Compound, Method, Formation energy from the elements [eV/atom]
cubic perovskite GeTiO3, PBEsol, -2.10